crystal & case & functional & remark & result \\
\hline
Ga dangling bond (backed by three N) with added SH near the interface of Al2SiO5 on GaN(0001) & 0.8 Å from the Al$_{2}$SiO$_{5}$/Ga-face GaN(0001) interface (interface 1), on the GaN side & HSE06 hybrid DFT & one site in one model; a metastable level; a lower structure may be missing; the passivant also bonds to other atoms; a nearby site is lower; a lower state of another sort isn't counted; includes a wider rearrangement of the stack; its depth differs with its charge; this method missed its lab check & transition level above valence band of GaN (+2/+1) 2.91 eV \\
near-interface V_Ga-H defect in a pseudomorphic Al$_{0.25}$Ga$_{0.75}$N/GaN(0001) heterostructure & 4.2 Å into the Al0.25Ga0.75N from interface 1, the Ga face, (0001), of GaN against Al0.25Ga0.75N & TASK & one site in one model; the same calculation in HSE06 missed its lab check & transition level above valence band of GaN (0/-1) 0.76 eV; transition level above valence band of GaN (-1/-2) 1.18 eV \\
V_O–F complex near the Al$_{2}$O$_{3}$/GaN(0001) interface & Al$_{2}$O$_{3}$/GaN interface #1 (Ga-polar, (0001)), 1.1 Å on the amorphous Al$_{2}$O$_{3}$ side & r2SCAN meta-GGA & one site in one model; one charge is only metastable; includes a wider rearrangement of the stack; the same calculation in HSE06 missed its lab check & transition level above valence band of GaN (+1/0) 2.79 eV \\
an N vacancy near the interface of Si3N4 on the polar faces of GaN & 3.7 Å into the amorphous Si3N4 from interface 2, the N face, (000-1), of GaN against Si3N4, at a site bonded to 3 Si & HSE06 hybrid DFT & one site in one model; includes a wider rearrangement of the stack; the carrier is trapped on other atoms nearby; not converged with the cell's size; this method missed its lab check & transition level above valence band of GaN (+1/0) 1.32 eV; transition level below conduction band of GaN (+1/0) 1.89 eV; transition level above valence band of amorphous Si3N4 (+1/0) 0.93 eV; transition level below conduction band of amorphous Si3N4 (+1/0) 3.51 eV; transition level above valence band of GaN (0/-1) 1.69 eV; transition level below conduction band of GaN (0/-1) 1.52 eV \\
interstitial H near the interface of HfO2 on GaN(0001) & 0.1 Å into the GaN from interface 2, the N face, (000-1), of GaN against HfO2, bonded to 1 N at charge +1, bonded to 2 Hf at charge -1 & r2SCAN meta-GGA & one site in one model; one charge is only metastable; the H stays a proton, with its electrons on the stack's own atoms; the same calculation in HSE06 missed its lab check & transition level above valence band of GaN (+1/0) 3.16 eV \\
C on Ga's site near the interface of SiO2 on the polar faces of GaN & 3.7 Å into the GaN from interface 1, the Ga face, (0001), of GaN against SiO2 & TASK & one site in one model; one charge is only metastable; the same calculation in HSE06 missed its lab check & transition level above valence band of GaN (+2/+1) -0.20 eV \\
an Al vacancy near the interface of pseudomorphic Al0.5Ga0.5N on GaN(0001) & 4.1 Å into the Al0.5Ga0.5N from interface 1, the Ga face, (0001), of GaN against Al0.5Ga0.5N, at a site bonded to 4 N & HISS & one site in one model; a metastable level in HSE06; the defect moves or rebonds away from this site; a broken-symmetry spin state; the same calculation in HSE06 missed its lab check & transition level above valence band of GaN (+2/+1) 0.53 eV \\